With rev-vdW-DF2, we obtain for the (0001) surface of Pt2Si3 in P63/mmc, no. 194 (film 6.0 angstroms in thickness) a work function of 4.42 eV.

With r²SCAN, we obtain for the (111) surface of elemental iron in Fm-3m, no. 225 (film 9.8 angstroms in thickness) (remark: doubtful) a mean density of states in a window of roughly ±0.2 eV centred on EF of 1.720 states/eV per atom.

With r²SCAN, we obtain for Cr on the Pt site in Sn2PtS5Se in P3m1, no. 156 (1-in-4 replacement) (remark: doubtful) a total spin moment ms of the cell of 2 Bohr magnetons.

With MACE-MPA-0 (machine-learned potential), we obtain for a neutral S vacancy (site 4 of 4) in Mo3ReS8 in Imm2 (24-atom cell, from the pure elements) (remark: doubtful: it includes the strain energy of another functional's geometry) a formation energy E_f of 1.79 eV.